Computed values

## the reaction SiHF3* → SiHF2* + F* on Si-terminated ZrSi2(021) (axes c < a < b)
rev-vdW-DF2 results
remark: DFT didn't follow the whole path
length of the breaking Si-F bond in the transition state: 2.08 Å
absolute value of the transition-state imaginary frequency, frozen slab: 157 1/cm
Q_ads^TS (Bader, net): -0.86 e
ZPE difference between transition state and initial state: -0.06 eV

## amorphous Ga2O3, O atom (bonded to 3 Ga; 3.83 Å from the defect) at an O vacancy (charge 0; the missing O was bonded to 3 Ga; nearest metals Ga at 1.4 Å, Ga at 1.7 Å, Ga at 2.5 Å, Ga at 3.3 Å and Ga at 3.4 Å)
r²SCAN results
remark: not checked against measurements; a learned potential made the glass; with the core hole its sign may differ
ΔEB(O 1s, initial state) with respect to the pristine-film O average: -0.25 eV
ΔEB(O 1s, initial state) with respect to the same site in the defect-free cell: -0.04 eV

## short-circuited RuAl(110)/Hf0.5Zr0.5O2(001)/RuAl(110) capacitor with a ferroelectric Pca2_1 film, 8 cation planes thick, ordered alloy, CsCl-type RuAl strained to fit the film, abrupt single-domain model, polarization counted from cubic fluorite, with 1 O removed for each outermost cation at its top interface, polarized toward the top interface
TASK on r²SCAN+rVV10 geometries results
remark: not checked against measurements
ΔΦBn (top interface, vs. stoichiometric interface): -1.56 eV

## O_i near the a-HfO2/a-InGa3Zn2O8 interface, 1.1 Å deep in a-InGa3Zn2O8 from interface 1, 1 Hf + 1 O bonded in charge state +2, 1 Ga + 1 Hf + 1 In bonded in charge state -2
HSE06 results
remark: one site in one model; this method missed its lab check
a_iso (17O, atom with the most spin, q = -1): -51.0 MHz

## bixbyite In2O3 (space group Ia-3), Zn on In's site next to a vacancy of In, on the In site with 6 O neighbours at a mean 2.18 Å and the In site with 6 O neighbours at a mean 2.19 Å, net spin 3 μB at charge +1 and 2 μB at charge 0
DD-r²SCAN + one-dimensional multiphonon theory with HSE06 coupling results
remark: the same atoms are lower as another defect; the spin is unsure; the carrier changes its orbital on the way; from an extrapolated curve; other routes probably dominate; depends on where the coupling is taken; such values missed their lab check badly, and real capture can be far faster
electron capture cross section by direct multiphonon emission at 300 K for the defect in charge state +1: 5.9e-17 cm²

## layered hexagonal (held flat) GaN with In on 8.33% of the cation sites, clamped to the wurtzite phase's (0001) plane at -2% biaxial strain, one quasi-random Ga44In4N48 cell
r²SCAN+rVV10 results
cell volume divided by the number of cation sites: 23.88 Å³
c/a ratio: 1.777
σ∥ (mean in-plane stress, tensile positive): -19.9 GPa

## alpha-molybdenum trioxide (space group Pnma), interstitial P, Δμi = 0 for all elements, relative to the elemental phases
HSE06 results
remark: a lower state may be missing; not checked against measurements
ΔEf(q = +3) with the Fermi energy at the VBM: -10.06 eV
ΔEf(q = +2) with the Fermi energy at the VBM: -8.23 eV
ΔEf(q = +1) with the Fermi energy at the VBM: -5.66 eV
ΔEf(q = 0) with the Fermi energy at the VBM: -2.81 eV

## formation of Ir(SiHCl2)(CO)4 from IrH(CO)4 and SiCl2 via gas-phase insertion
ωB97X-D3(BJ) results
Hirshfeld charge of the iridium atom in the product: -0.03 e
Hirshfeld charge of the silicon atom in the product: 0.21 e

## reaction SiH(CH3)3* → SiH(CH3)2* + CH3* on Ir(111) precovered with 2.5 Me-amd per nm², 1.61 nm² cell, Me-amd: N,N'-dimethylacetamidinate
r²SCAN+rVV10//rev-vdW-DF2 results
remark: the same calculation in rev-vdW-DF2 missed its lab check on clean surfaces' barriers; the clean surface's value is doubtful; the clean surface's cell may differ in width
transition-state energy relative to that on the clean surface, both referenced to the gas phase: 0.79 eV

## extra iridium atom in amorphous hydrogenated silicon carbide (a-SiC:H) with H content of 42%, EF − E_VBM = Eg/2
r²SCAN+rVV10 on r²SCAN geometries results
remark: not checked against measurements; the glass is a bond-switching model; no lower charge was tried
energetically favoured charge state: -1 e

## CdSe (cadmium selenide) (space group P63mc), substitutional As solute on the Se site at the (0001) deformation fault (I2), q = -1, with respect to the same defect in the bulk on the polar fault's low-energy side
PBEsol on rescaled r²SCAN geometries (VASP) results
remark: not checked against measurements; uncertain by about 0.01 eV from the potential step across the fault
site energy at 0.4 Å from the fault center toward the anion face (cubic stacking): 0.011 eV
E_seg (cubic stacking, 3.1 Å from the fault midplane toward the cation face): -0.004 eV

## amorphous In-Ga-O with In:Ga = 1:2, O atom (bonded to 1 In and 2 Ga at 1.80 to 2.39 Å), quenched, defect-free, sample ID 6
r²SCAN results
remark: such values missed their lab check; a learned potential made the glass
¹⁷O NMR quadrupolar coupling parameter C_Q: 4.99 MHz
asymmetry parameter of the nuclear quadrupole interaction: 0.46

## HfZrO4 (HZO) (space group Pc), Al-for-Zr substitution complexed with a W-for-Hf substitution, polar orthorhombic, Hf–Zr ordered on alternate (001) planes, defect charge -1, spin 1, roughly C1-symmetric
DD-PBE0 on HSE06 geometries results
combined contribution of all aluminum atoms to the net spin magnetisation: 0.01 electrons
combined contribution of all hafnium atoms to the net spin magnetisation: 0.03 electrons
combined contribution of all oxygen atoms to the net spin magnetisation: 0.41 electrons
combined contribution of all tungsten atoms to the net spin magnetisation: 1.51 electrons
combined contribution of all zirconium atoms to the net spin magnetisation: 0.05 electrons

## Al(CH3CH(CH2)CH3)Cl2(ads) on Ni2Al3(10-11) with outermost Al layer
detailed balance with unit sticking on optB88-vdW//rev-vdW-DF2 results
remark: the same calculation in rev-vdW-DF2 missed its lab check on binding energies
log10 k_des(200 °C) in s⁻¹: -9.2
log10 k_des(300 °C) in s⁻¹: -4.5
log10 k_des(400 °C) in s⁻¹: -1.2

## 3C-SiC (space group F-43m), Mn on Si's site, 3C polytype, charge 0, spin 3/2, about Cs symmetry, nucleus: Mn with 4 C at 1.97 to 1.99 Å, part of the defect and with the most spin
HSE06 results
remark: transition-metal guests' couplings missed their lab check; the orbital term is left out, and may be large
smallest-magnitude principal value of the ⁵⁵Mn hyperfine tensor: -12.1 MHz
⁵⁵Mn A-tensor principal component (middle by magnitude): -86.3 MHz
⁵⁵Mn hyperfine matrix eigenvalue with the largest absolute value: -107 MHz
core-polarization (CP) term of the ⁵⁵Mn isotropic HFCC: -274 MHz

## B on Si's site with added H near the interface of SiO2 on Si(001) (model 2), 2.8 Å into the Si from interface 1
r²SCAN results
remark: one site in one model; one charge is only metastable; the same calculation in HSE06 missed its lab check
energy of the -1/-2 charge transition level above the valence-band maximum of silicon: 1.30 eV

## diamond-cubic germanium, Sn substitutional complexed with interstitial H, at the measured lattice, charge -1, C3v symmetry, local vibrational mode: the 2nd highest of 2, a bend or wag of H across its bond to Ge, 2-fold degenerate
PBEsol results
remark: the cell may be too small
harmonic wavenumber for a supercell of 64 lattice sites with single-k-point sampling: 691 1/cm

## the reaction SiH3CH3* → CH3* + SiH3* on Si-terminated IrSi(011) (axes b < a < c) precovered with 2.5 CH2CHCH2 per nm², 1.57 nm² cell
harmonic transition-state theory on rev-vdW-DF2 results
remark: this method missed its lab check on clean surfaces' barriers
log10 of the forward rate constant in s⁻¹ at 200 °C: -8.7
log10 of the forward rate constant in s⁻¹ at 300 °C: -5.1
log10 of the forward rate constant in s⁻¹ at 400 °C: -2.7
decadic logarithm of the reactive sticking coefficient at 300 °C in the absence of blocking by the layer: -18.0

## third transition state in the aqueous cleavage of the Si-O bond of Si(OSiH3)(OH)2-OH (a cluster model of SiO2) by F⁻ with NH4⁺, 3 further explicit waters, etchant at 1 mol/L, its parts already together, associative path; at this point: Si-O breaks and H transfer
B3LYP-D4/C-PCM results
silicon–oxygen separation along the bond to the leaving group: 2.194 Å
magnitude of the imaginary vibrational frequency: 110 1/cm

## N_Si near the interface of SiO2 with the polar (0001) and (000-1) faces of 4H-SiC, SiC side of interface 2 between C-face 4H-SiC(000-1) and SiO2, depth 0.6 Å, site with bonds to 4 C
r²SCAN results
remark: one site in one model; shallow levels aren't counted; includes a wider rearrangement of the stack
thermodynamically stable charge state with EF at the 4H-SiC valence band maximum: 1 e
q at EF = E_CBM (4H-SiC): -1 e

## gas-phase dissociative ionization e⁻ + ZrH(iPr)3 → Zr(iPr)3⁺ (rearranged) + H + 2 e⁻
r²SCAN-D4//ωB97X-D3(BJ) results
remark: not checked against measurements
Eth (thermochemical, 0 K): 7.91 eV

## InGaZnO4 in the amorphous phase, In atom (bonded to 6 O; 2.48 Å from the defect) at interstitial H (charge +1; as a hydroxyl; nearest metals In at 2.5 Å, Zn at 2.5 Å, Zn at 2.5 Å, Ga at 2.8 Å and Zn at 3.1 Å)
LAK on r²SCAN geometries results
remark: such values missed their lab check, which had only other elements; a learned potential made the glass
¹¹⁵In nuclear quadrupole coupling constant (C_Q): 256 MHz

## amorphous In-Ga-O with In:Ga = 1:5, O atom (neighbours Ga at 1.93 Å (which has 6 O), In at 2.04 Å (6 O), In at 2.13 Å (5 O)), pristine, quenched model 7, 1 eV broadening, energies calibrated against the measured ZnO peak
LAK with a full core hole on r²SCAN geometries results
remark: such values missed their lab check; a learned potential made the glass
O K-edge absorption threshold (taken at a cross-section of 0.25 Mb): 531.17 eV
O K-edge XAS intensity-weighted average energy (IWAE, 528–548 eV): 538.65 eV
energy position of peak 1 of 4 in the O K-edge X-ray absorption near-edge structure: 532.6 eV
O K-edge XAS peak position (peak 2 of 4): 535.5 eV
oxygen K-edge NEXAFS peak position (3rd peak out of 4): 539.6 eV
energy of the 4th of 4 peaks in the oxygen K-edge X-ray absorption spectrum: 545.5 eV

## bare W(110) surface, C atom (bonded to 3 C and Ru) of intact adsorbed (2,4-dimethylpentadienyl)(ethylcyclopentadienyl)ruthenium, at a coverage of 0.88/nm²
PBEsol ΔSCF on r²SCAN+rVV10 geometries results
remark: its lab check passed, but had no case like this; partly dissociated, with a bond stretched by over 18%; a charge-transfer final state, so the main line may lie higher
binding energy of the C 1s photoemission line (zero at the Fermi level, calibrated using one measured line): 284.93 eV

## an O vacancy with added F near the interface of monoclinic HfO2(001) on amorphous SiO2, 2.0 Å into the amorphous SiO2 from interface 1
HISS results
remark: one site in one model; a nearby site is lower; a lower state of another sort isn't counted; the passivant doesn't stay bonded at the defect; not checked against measurements
binding energy of F relative to a free F atom (positive if bound), charge state 0 before and after binding: 5.62 eV

## monoclinic hafnium oxide, Mg-for-Hf substitution complexed with a Ti-for-Hf substitution, net magnetization 0 μB (q = 0), 1 μB (q = -1), metastable geometry for q = -1
HISS results
remark: one charge is never the lowest (negative U); such barriers missed their lab check, and real ones can be far lower
Eb,n (classical, CC diagram, q = 0 before capture): 0.38 eV
electron capture barrier from Marcus theory (initial charge state 0): 0.41 eV

## (10-10)-oriented GaN whose outermost Ga atoms each carry one NH2 and whose outermost N atoms each carry one H, N atom (in H3N2; bonded to H and N, and to Ga of the surface; accepting an H bond from N) of the adsorbed product of the step NH2* + N2H4 → NHNH2* + NH3, at a coverage of 1.01/nm²
r²SCAN on r²SCAN+rVV10 geometries results
remark: the product may have lower forms
Bader effective charge of nitrogen in the ground state: -0.93 e
net Bader charge of the core-ionized nitrogen atom, core-hole charge included: -0.88 e
number of electrons gained by the adsorbate on core-hole formation from Bader analysis, which overestimates the charge transfer: 0.33

## amorphous oxide with a metal composition of In:Ga:Zn = 1:2:1, O atom (bonded to 2 Ga and 1 Zn; 2.98 Å from the defect) at an O vacancy (charge 0; the missing O was bonded to 2 In and 1 Ga; nearest metals Zn at 1.5 Å, Ga at 1.8 Å, In at 2.2 Å, In at 2.4 Å and In at 3.7 Å)
LAK on r²SCAN geometries results
remark: such values missed their lab check; a learned potential made the glass
¹⁷O NMR quadrupolar coupling parameter C_Q: -4.95 MHz

## amorphous oxide with a metal composition of In:Ga:Zn = 3:2:1, O atom (bonded to 2 In, 1 Ga and 1 Zn; 3.44 Å from the defect) at interstitial H (charge -1; as H on metal; nearest metals In at 1.8 Å, Ga at 1.9 Å, Ga at 2.3 Å, In at 2.6 Å and Ga at 3.7 Å)
r²SCAN results
remark: not checked against measurements; a learned potential made the glass; usually not the lowest form at this charge; includes a lasting rearrangement of the glass; without the cell's charged background, about 0.2 eV higher per unit of positive charge; with the core hole its sign may differ
ΔEB(O 1s, initial state) with respect to the pristine-film O average: 0.57 eV
ΔEB(O 1s, initial state) with respect to the same site in the defect-free cell: 0.12 eV

## HfO2/SiO2 (IL)/Si(001), Hf atom (bonded to 7 O at 1.95 to 2.48 Å; 2.5 Å from the defect's centre; 4.7 Å into the amorphous HfO2 from the SiO2/HfO2 interface nearest the channel's upper face) at an O vacancy (charge +2; 4.5 Å into the amorphous HfO2 from the SiO2/HfO2 interface nearest the channel's upper face) in a stack
PBEsol ΔSCF on HSE06 geometries results
remark: atoms' shifts narrowly missed their lab check; one small model of the interface; includes a wider rearrangement of the stack; without the defect, a final state kept from drawing electrons into an empty level; a final state kept from drawing electrons into an empty level; the frozen core made Hf's shifts 21% too large in test molecules
EB(Hf 4f, with defect) − EB(Hf 4f, same atom without defect): -0.34 eV
initial-state part of the defect-induced Hf 4f BE shift (same atom, with vs. without the defect): -0.26 eV
final-state contribution to the Hf 4f core-level shift relative to the same atom without the defect: -0.08 eV

## Zn2SnO4 (zinc orthostannate) (space group P4122), Al-for-Sn substitution, Δμi = 0 for all elements, relative to the elemental phases
r²SCAN with HSE06 band edges results
remark: not checked against measurements
formation energy for EF in the middle of the band gap: -2.00 eV
lowest-formation-energy charge state at midgap: -1 e

## pristine Ru(0001), band of the antisymmetric C-H stretch of CH3 bonded to C (4 modes per cell) at the reacting site before the step ZnEt* → Zn* + Et* (earlier: ZnEt2 dissociates at its bond to Et), cell area 1.0 nm²
r²SCAN+rVV10 results
average length of the bonds undergoing the stretching vibration: 1.095 Å
interatomic force constant along the bond axis, from the Cartesian Hessian: 29.4 eV/Å²